DFT results

DFT-r2SCAN gives cubic FePd$_6$Bi in Fm$\bar{3}$m, no. 225 a states at Fermi level with spin-orbit coupling of 0.20 per eV per atom.
r²SCAN shifted to the HSE06 gap gives GaTiTaO6 in P42nm a refractive index at 589 nm (across c) of 2.24 and a refractive index at 589 nm (along c) of 2.37.
DFT-HSE06 predicts that scacchite (MnCl$_2$) has a sizes of the largest moments within atomic spheres (Mn) of 4.51 μB.
DFT-r2SCAN predicts that tetragonal ScMg$_2$CSb in P4/mmm, no. 123 has a states at the Fermi level per eV per atom of its element (Sc 3d) of 0.16, a states at the Fermi level per eV per atom of its element (C 2p) of 0.14, a states at the Fermi level per eV per atom of its element (Sb 5s) of 0.003 and a states at the Fermi level per eV per atom of its element (Sb 5p) of 0.12.